Simulation summary

formula & symmetry & system & theory & remark & result \\
\hline
CH$_2$CHC* → CH$_2$* + CHC* on Si-terminated PtSi(011) (b < a < c) & - & - & rev-vdW-DF2 & not checked against measurements & reaction energy with each species adsorbed separately 0.76 eV \\
clean (001) face of TiSi$_2$ in the C54 structure & - & surface Ti atom (bonded to 8 Si, and to Cl and Mo of the adsorbate; 0.1 Å above the adsorbate-free surface's top heavy atom) beside reacted MoO2Cl2 (split into ClMoO2 (on Si and Ti) and Cl (on Ti)), at a coverage of 0.64/nm² & RPBE ΔSCF on r²SCAN+rVV10 geometries & its lab check passed, but had no case like this; the thin slab distorts; the surface is metastable, as it has a lower form; its calibration, in a metal, may not carry over; other products may be lower & Ti 2p3/2 binding energy (referenced to the Fermi level, calibrated to one measured line) 453.97 eV \\
CH$_3$CHCH$_2$(a) → CH$_3$CHCH(a) + H(a) on the Si-terminated (112) face of the tetragonal polymorph of MoSi$_2$ & - & - & RPBE//rev-vdW-DF2 & the surface itself rearranges & E$_a$ from the adsorbed reactant 1.33 eV; energy of the activated complex relative to the reactant in the gas phase 0.83 eV \\
amorphous-phase Al$_2$SiO$_5$ & - & reaction Si-O + NH3 → Si-NH2 + H-O of one molecule with one Si-O bond, at one 1.57 Å bond between the attacked Si (bonded to 4 O) and the leaving O (bonded to 1 Si and 1 Al, bond angle 147°), selected for its low transition state & transition-state theory on r²SCAN+rVV10 & not checked against measurements; a learned potential made the glass; other bonds change too; the search is unsure in glasses with a metal; includes the molecule's move from another atom, where it may react more easily; the attacked bond doesn't fully break; no tunnelling or back reaction & log10 of the rate constant in s⁻¹ from the pre-reaction complex at 400 °C 2.3; log10 of the rate constant in s⁻¹ from the pre-reaction complex at 900 °C 6.8 \\
methylated amorphous SiO$_2$ with 2.8 × 10¹⁴ Si-CH$_3$/cm² and 1.4 × 10¹⁴ OH/cm² (SiOCH model) & - & reaction O-H* + SiH2I2 → O-SiH2I* + HI, in-plane cell area 1.45 nm² & r²SCAN+rVV10 & one patch of a glass that a learned potential made; the slab may have a lower form & Bader charge on the reacting O atom in the transition state -1.54 e; Bader charge on the reacting H atom in the transition state 0.62 e; Bader charge on the reacting Si atom in the transition state 2.55 e; Bader charge on the reacting I atom in the transition state -0.54 e \\
HZO & Pc & Y on the Zr site, polar orthorhombic phase, Hf and Zr in alternate (001) planes, charge -1, atom: Y with 7 O at 2.15 to 2.35 Å, part of the defect & r²SCAN ΔSCF & such values missed their lab check, which had only other elements & Y 3d core-level shift with respect to Y_Hf in the -1 charge state 0.02 eV; initial-state component of the Y 3d XPS chemical shift, referenced to yttrium substituting for hafnium in the -1 charge state 0.01 eV; final-state component of the Y 3d CLS (vs. Y_Hf with q = -1) 0.01 eV \\
hydrogenated a-C containing 36 atom % H (C$_{96}$H$_{54}$ supercell) & - & one He atom, transition state with closest guest–host pair He···H at 1.84 Å, in one cell's bottleneck centred 1.75 Å from the nearest atom of the glass without the guest & r²SCAN+rVV10 & the glass is a bond-switching model & q$_{Bader}$(He) -0.02 e; max. atomic displ. (host atoms) 0.10 Å; energy cost of deforming the glass 0.03 eV \\
4H-SiC & P63mc & As on Si's site next to Mg on Si's site, 4H polytype, charge +1, Cs symmetry, local vibrational mode: the 2nd highest of 4, mostly of atoms other than the defect's Mg, in a phonon gap & HSE06 at r²SCAN's lattice & its lab check passed, but had no case like this & ν$_{harm}$ 681 1/cm \\